Computed values

crystal & symmetry & case & method & result \\
\hline
InGaAlN3 (indium gallium aluminum nitride) & #8 & - & DFT (PBE) & lattice constant a 12.23 Å; lattice constant b 3.293 Å; lattice constant c 7.855 Å \\
GeSiO4 & #65 & (100) facet, 12.3 Å slab & PW91 & electron affinity 5.53 eV \\
CoPd3 & Pm-3m & (111) surface, 8.9 Å film & DFT (PBE) & spin polarisation near the Fermi level -68.76 %; largest spin moment on one atom 2.143 μB \\
Ga2Al4PAs5 & P3m1 & Te substituting for As (site 5 of 5), 1 in 15 & DFT-LDA & substitution energy 1.03 eV \\